DFT results

With SCAN, we obtain for a neutral missing Ge atom (V_Ge) (site 5 of 6) in rhombohedral Ge5Si (No. 146) (supercell of 24 atoms, under silicon-rich conditions) (remark: doubtful: it includes the strain energy of another functional's geometry) a defect formation energy of 3.16 eV.

With HSE06@PBE, we obtain for the β-Si3N4(0001) surface (7.3 Å thick) an IP of 6.68 eV.

Calculations on the (100) surface of NiFe (Pmmn) (6.3 Å film) with GGA-PBEsol yield an average nearest-neighbor distance of 2.381 Å, a vertical distance between the film's topmost and bottommost nuclei of 4.903 Å and a shortest interatomic distance d_min of 2.353 Å.

With GGA-PBEsol, we obtain for the trigonal Ga3AsSb2(11-20) surface (No. 156) (4.2 Å thick) a computed lowest direct band-gap energy E_dir of 1.353 eV.

With PET-OMAD-S (machine-learned potential), we obtain for monoclinic ordered Ge0.5Sn1.5SiN4 (No. 6) an average volume per atom of 13.7 Å3/atom.

Calculations on a S-for-Cl substitution (S_Cl) in beta-ZrNCl (1 in every 8 substituted) with LAK yield a net magnetic moment of the simulation cell (spin only) of 0.963 μ_B and a largest atomic spin magnetic moment of 0.209 μ_B.

Calculations on the orthorhombic PtCuSn2(010) surface (No. 58) (14.3 Å thick) with GGA-PBE yield an average nearest-neighbor distance of 2.667 Å, a vertical distance between the film's topmost and bottommost nuclei of 12.79 Å and a shortest interatomic distance d_min of 2.620 Å.

With RPBE, we obtain for trigonal TiWCu (No. 156) a DOS near E_F (about ±0.4 eV) of 1.089 states/eV per atom.